Calculations on BHN(CH3)2* → N(CH3)2* + BH* on Mo(321) with rev-vdW-DF2 yield a r(B···N) of the scissile bond in the transition structure of 2.32 angstrom, a TS imaginary mode frequency with a frozen slab (absolute value) of 155 cm^-1, a net QTAIM charge on the adsorbate in the transition state of -0.99 e and a zero-point energy correction to the forward activation energy of -0.08 eV.